Computed values

Within DFT (r2SCAN), InAgTe₂ (#115) is found to have a calculated band gap of 0.25 eV. As measured, InAgTe2 (I-42d) has a band gap of 0.99 eV (300 K, indirect, absorption).